compound & symmetry & case & method & remark & result & measured \\
\hline
BaSrGeTe5 & P1 & - & PBEsol & - & density 5.630 g/cm³; mean distance to the nearest neighbour 2.898 Å; lattice constant a 7.039 Å; lattice constant b 7.041 Å; lattice constant c 7.152 Å; mean distance from Ba to its 10 nearest neighbours 3.656 Å & - \\
SrRhGa & P4/nmm & +1.5% biaxial strain in (001), no Poisson relaxation & r2SCAN & - & mean distance to the nearest neighbour 2.739 Å; shortest distance from Ga to its first shell of neighbours 2.526 Å; longest distance from Ga to its first shell of neighbours 2.526 Å & - \\
KNa2TlCl4 & P2/m & - & PBEsol & - & formation energy -1.65 eV/atom & - \\
calcium nitride hydride & P-3m1 & - & r2SCAN & without LO-TO splitting & highest zone-center phonon frequency 785 cm-1 & - \\
V3Nb & P4/mmm & - & SevenNet-l3i5 (machine-learned potential) & without LO-TO splitting & highest zone-center phonon frequency 232 cm-1 & - \\
ScAgCuMg & F-43m & - & SevenNet-l3i5 (machine-learned potential) & - & formation energy -0.23 eV/atom & - \\
BaRhSbO6 & P312 & - & mBJ & - & hole mass (harmonic mean over directions) 3.187 m_e; largest spin moment on one atom 1.141 μB & - \\
CuInAl4O8 & F-43m & - & MACE-MPA-0 (machine-learned potential) & - & formation energy -2.54 eV/atom & - \\
KAuH2 & R-3m & - & HSE06 & - & density 4.355 g/cm³; mean distance to the nearest neighbour 1.924 Å; lattice constant a 4.525 Å; lattice constant c 15.36 Å; mean distance from the K site to its 6 nearest neighbours 2.769 Å & - \\
V2Ru3Zn & P4/mmm & - & r2SCAN & - & phonon-limited resistivity at 300 K 35.5 μΩ cm & - \\
BaPb3SbSe2Br & Immm & - & r2SCAN & doubtful: the gap is so narrow that the bands may be inverted & mean electron effective mass 0.18 m_e & - \\
hcp platinum & P63/mmc & - & PBEsol & - & calculated band gap 0.00 eV & Pt (Fm-3m): band gap = 0 eV (a metal, no gap) \\
In2NP & R3m & - & r2SCAN & - & density 5.607 g/cm³; mean distance to the nearest neighbour 2.293 Å; lattice constant a 3.840 Å; lattice constant c 38.20 Å; mean distance from the In site to its first shell of neighbours 2.350 Å & - \\
copper(I) dicyanamide & Cmcm & - & DSH & - & calculated smallest direct gap 5.736 eV & - \\
CaV2Ga4 & I4/mmm & - & r²SCAN-L & - & formation energy -0.31 eV/atom & - \\
InGaBAlAs4 & Pm & - & PBEsol & without LO-TO splitting & highest zone-center phonon frequency 552 cm-1 & - \\